Calculated properties

Formula & Symmetry & Method & Calculated smallest direct gap [eV] \\
\hline
SbGaF6 & R-3 & MVS & 4.725 \\